Calculated properties

gaseous AsCl2(NiPr2), name: dichloro(diisopropylamino)arsine | binary-encounter-Bethe (BEB) theory on G0W0 levels//ωB97X-D3(BJ) (remark: not checked against measurements) | electron-impact ionization rate coefficient (Maxwellian electrons, kT = 2 eV) 7e-16 m³/s | electron-impact ionization rate coefficient (Maxwellian electrons, kT = 3 eV) 5.9e-15 m³/s | electron-impact ionization rate coefficient (Maxwellian electrons, kT = 5 eV) 4e-14 m³/s | electron-impact ionization rate coefficient (Maxwellian electrons, kT = 10 eV) 2.1e-13 m³/s
Si0.5Ge0.5(100)-(2×1) surface, each dimer atom capped by one Cl, etch step (*Si)SiCl3 + Cl(g) → *Si• + SiCl4(g) (Cl• breaking the last Si-Si back bond; once the site has reacted with 2 Cl2), initial bond lengths of one Si at the site: Si–Cl 2.05, 2.06 and 2.06 Å, Si–Si 2.46 Å, 1.22 nm² surface cell | transition-state theory on HSE06-D3(BJ)//r2SCAN+rVV10 (remark: this method missed its lab check on barriers; includes the strain of a crowded layer; one random arrangement of the alloy; semilocal DFT tends to lower or remove radicals' barriers) | log10 of the rate constant of crossing the barrier in s⁻¹ (from the adsorbed state, 25 °C) 3.1 | log10 of the rate constant of crossing the barrier in s⁻¹ (from the adsorbed state, 250 °C) 7.0 | log10 of the rate constant of crossing the barrier in s⁻¹ (from the adsorbed state, 600 °C) 9.1
In at the Rh(111)/β-Si3N4(0001) coincidence interface, areal solute density 1/1.56 nm⁻², commensurate 25:3 surface cells, θ = 30°, ε(Si3N4) = 2%, 2% | PBEsol (remark: not checked against measurements; an idealized interface, with no sites tried inside the Si3N4) | segregation energy from a substitutional site in bulk Rh (negative if bound) (most stable site) -0.81 eV
θ-Al2O3 (C2/m), Al vacancy complexed with a H interstitial defect (V_Al–H_i), S = 3/2 center of charge +1 and roughly Cs symmetry, on the Al site coordinated by 4 O at 1.77 Å on average | PBEsol on HSE06 geometries | net spin on all the Al atoms -0.04 electrons | net spin on all the H atoms 0.00 electrons | net spin on all the O atoms 3.04 electrons
amorphous InGaZnO_x (In/Ga/Zn molar ratio 10/1/1), In atom (bonded to 5 O; 2.87 Å from the defect) at an O vacancy (charge 0; the missing O was bonded to 3 In and 1 Zn; nearest metals In at 2.1 Å, In at 2.1 Å, Zn at 2.6 Å, In at 2.9 Å and Zn at 3.7 Å) | LAK on r2SCAN geometries (remark: such values missed their lab check, which had only other elements; a learned potential made the glass) | quadrupole coupling C_Q of ¹¹⁵In -359 MHz
the gas-phase dissociative ionization e⁻ + PtCl2(cod) → PtCl(cod) + Cl⁺ + 2 e⁻, cod: 1,5-cyclooctadiene | B2GP-PLYP-D3(BJ)//ωB97X-D3(BJ) (remark: not checked against measurements) | thermochemical threshold energy at 0 K 16.60 eV
V_O–N complex near the a-SiO2/a-InGaZnO4 interface, at a depth of 5.6 Å in amorphous SiO2 from interface 1 | HSE06 (remark: one site in one model; one charge is only metastable; this method missed its lab check) | transition level above valence band of amorphous InGaZnO4 (0/-1) 2.86 eV
CaTiO3 (perovskite, 8 f.u. cell, 4 La in place of Ca, 4 Sc in place of Ti), one SQS supercell relaxed to zero stress, P1 symmetry, pseudocubic a ≤ b ≤ c | PBEsol on r2SCAN+rVV10 geometries (remark: not checked against measurements) | mean Born effective charge of Ca along a 2.49 e | mean Born effective charge of Ca along b 2.55 e | mean Born effective charge of Ca along c 2.55 e | mean Born effective charge of La along a 4.01 e | mean Born effective charge of La along b 4.27 e | mean Born effective charge of La along c 4.18 e
amorphous In-Zn-O with In:Zn = 1:1, Zn atom (bonded to 4 O; 2.25 Å from the defect) at an O vacancy holding two H (charge +2; as one H on metal and a hydroxyl; the missing O was bonded to 2 In and 2 Zn; nearest metals Zn at 1.9 Å, In at 2.1 Å, Zn at 2.6 Å, In at 3.0 Å and In at 3.6 Å) | r2SCAN (remark: such values missed their lab check; a learned potential made the glass) | quadrupole coupling C_Q of ⁶⁷Zn 15.2 MHz | field-gradient asymmetry η 0.83
the gas-phase dissociation Al(MeCp)Me2 → AlMe2 + MeCp | CCSD(T)//ωB97X-D3(BJ) (remark: not checked against measurements) | bond dissociation energy at 0 K 3.39 eV
Si(100)-(2×1), with one NH2 and one H on each dimer, and every NH2 on the same side of the row, O atom (in O2Ru; bonded to Ru, and to 2 Si of the surface) of reacted RuO4 (split into ORu (on Si) and 3 × O (on Si)), coverage 0.85 per nm² | r2SCAN on r2SCAN+rVV10 geometries (remark: other products may be lower) | Bader charge of O (ground state) -1.59 e | Bader charge of O (with the core hole, counting its charge) -0.97 e | adsorbate's gain of Bader electrons with the core hole (which overstates the charge transfer) 0.51
amorphous indium gallium zinc oxide (In:Ga:Zn = 3:1:1 in atomic ratio) with interstitial oxygen, charge -2, as an oxide ion, with O bonded to In at 2.15 Å, In at 2.15 Å, In at 2.20 Å, In at 2.30 Å | r2SCAN (remark: a learned potential made the glass) | highest harmonic wavenumber of the defect's atoms, with the host held 500 cm-1 | Bader charge of that O -1.30 e
rupture of the silicon–carbon bond of the low-k organosilicate model compound SiF3-CH3 by the F⁻ anion in an aqueous medium, associative path, 1 extra explicit water, 1 M etchant | PBE0-D3(BJ)/SMD//B3LYP-D4 (remark: this method missed its lab check; with so few waters the separated reactants lie too high, so the etchant seems too reactive) | Gibbs energy of the second transition state relative to the separated reactants (Si-O forms, 25 °C) 0.3 kJ/mol
5-atom palladium cluster supported on monolayer HfS2 in the 1T phase, best structure from the search, no reaction with the substrate | r2SCAN+rVV10 (remark: this method missed its lab check) | binding energy per atom against isolated adatoms (positive if bound) -0.22 eV | energy to detach one atom as an isolated adatom -0.07 eV | binding energy per atom against free atoms (positive if bound) 3.45 eV
free-standing (100) slab of polar orthorhombic (Pca21) Hf0.5Zr0.5O2 with 6 cation layers, P along c, Hf/Zr alternating planes, 1×2, bare, 1×Ca_Hf and 1×V_O per 51 Å² cell, dopants in cation layer 2 from the undoped film's lower-vacuum-level face | r2SCAN on r2SCAN+rVV10 geometries (remark: the same calculation in r2SCAN+rVV10 missed its lab check; includes a move of the O vacancy to the surface; the doped film is only metastable with the dopants in the middle; includes a rearrangement of a face with the dopants in the middle) | segregation energy from the film's middle (negative if favorable) -0.522 eV per Ca
MgO (Fm-3m), Ti on Mg's site next to interstitial H, charge +1, C3v symmetry, local vibrational mode: the 2nd highest of 2, 2-fold degenerate | r2SCAN | harmonic wavenumber 1484 cm-1 | harmonic wavenumber (D in place of the defect's H) 1074 cm-1
HfO2:Sc (Pca2₁, 12.5% cation-site substitution, 3.12% of O sites vacant for charge balance), (001) epitaxial film, 0% biaxial strain, alloy modeled by one Hf28Sc4O62 SQS | LDA (remark: not checked against measurements) | mean static permittivity (at fixed strain) 21.8 | static permittivity normal to the film (at fixed strain) 23.9 | mean optical permittivity 5.09 | static permittivity along the long axis a (at fixed strain) 19.3 | static permittivity along b (at fixed strain) 22.1 | static permittivity along the polar axis c (at fixed strain) 23.9
cubic Au (Fm-3m), La_Au at the (111) intrinsic stacking fault | PBEsol on rescaled r2SCAN geometries (VASP) (remark: not checked against measurements) | segregation energy (on the site nearest the fault plane, negative if bound) -0.103 eV
hexagonal Ti3SiC2 (P6_3/mmc), Au diffusing interstitially | r2SCAN | Bader charge of Au (in the lowest state) -1.70 e | magnetic moment of Au (in the lowest state) 0 μB | relaxation volume (in the lowest state) 16.2 Å³ | shortest Au-Si distance (in the lowest state) 2.32 Å | shortest Au-Ti distance (in the lowest state) 2.55 Å
hexagonal GaN, substitutional In on the Ga site complexed with a Ga vacancy (In_Ga–V_Ga), spin-polarized, total moment 3 μB at charge state 0 and 2 μB at charge state -1 | HISS + one-dimensional multiphonon theory with HSE06 coupling (remark: the spin is unsure; from an extrapolated curve; other routes probably dominate; such values missed their lab check badly, and real capture can be far faster) | direct multiphonon capture cross-section at 300 K (electron capture at charge 0) 3.4e-24 cm² | direct multiphonon capture cross-section at 300 K (hole capture at charge -1) 4.7e-18 cm²
t-ZrO2 (112) slab in vacuum (P42/nmc, 8 cation layers), indexing cell 3.6 Å × 3.6 Å × 5.2 Å, H2O uptake of 4 per 37 Å² per side | one-shot HSE06 on r2SCAN+rVV10 orbitals and geometries (remark: not checked against measurements; the bare film is only metastable; it may have no barrier to the lower form; sensitive to the arrangement of H; only metastable) | change in ionisation energy from the bare film (from the bulk band edge, mean of both faces) -0.74 eV
the product complex of the gas-phase protolysis Ti(N(CH3)2)2Cl2 + CH3OH → Ti(N(CH3)2)(CH3O)Cl2 + HN(CH3)2, singlet | ωB97M-V//ωB97X-D3(BJ) (remark: not checked against measurements) | enthalpy at 298 K relative to the separated reactants -116.1 kJ/mol
bare Ta(110), ordered monolayer of the phosphonic acid C11H25O3P (R-PO(OH)2 → RPO3H* + ½ H2, R = undecyl), 4.35 molecules per nm², 1 per cell | rev-vdW-DF2 | number of gauche bonds in the tails 0 per cell | mean number of bonds to the surface 2 per molecule | mean bond length from the molecule's O to the surface's Ta 2.13 Å
amorphous InGaZnO4 (a-InGaZnO4), O atom (bonded to 1 In and 2 Ga; 3.67 Å from the defect) at interstitial H (charge +1; as a hydroxyl; nearest metals Ga at 2.5 Å, Ga at 2.5 Å, In at 2.8 Å, In at 2.8 Å and Ga at 3.2 Å) | HSE06 on r2SCAN geometries (remark: such values missed their lab check; a learned potential made the glass; includes a lasting rearrangement of the glass) | quadrupole coupling C_Q of ¹⁷O 5.88 MHz